| Compound | Space group | Functional | Mean plasma energy ħω_p [eV] |
|---|---|---|---|
| Nb3Te2 | I4/mmm | r2SCAN+rVV10, from the Fermi surface | 4.13 |
| BaRhN | P4/mmm | PBE+D3, from the Fermi surface | 4.98 |
| Re2Al | I4/mmm | r2SCAN, from the Fermi surface | 4.86 |
| Li₂GaGe | Fm3̄m | PBE, from the Fermi surface | 7.92 |
| PrB₂C₂ | P4/mbm | r2SCAN+rVV10, from the Fermi surface | 5.19 |
| HfTa2H4 | I41/a | r2SCAN+rVV10, from the Fermi surface | 3.75 |
| ThFe₃Ni₂ | P6/mmm | r2SCAN, from the Fermi surface | 3.72 |
| Zr2PCl2 | R-3m | r2SCAN+rVV10, from the Fermi surface | 1.74 |